optB88-vdW run on A15 Nb₃Te, scandium dopant on a niobium site, 1 in every 24 substituted finished: electronic DOS in a window of about ±0.4 eV centered on the Fermi energy = 0.544 states/eV per atom
r2SCAN run on CaIrFeGe₂(100) (I4̄m2, tetragonal), 4.1 Å slab finished: work function φ = 3.88 eV
r2SCAN+D3(BJ) run on ordered In₀.₆₂₅Ga₀.₃₇₅Te₀.₁₂₅Se₀.₈₇₅ (P3m1, trigonal), mercury dopant on an indium site (site 5 of 5), 1 in every 15 substituted finished: substitution energy = 1.51 eV
PBEsol run on Mg₃Ni₂In₂ (R3̄m, rhombohedral) finished: electronic DOS in a window of about ±0.4 eV centered on the Fermi energy = 0.362 states/eV per atom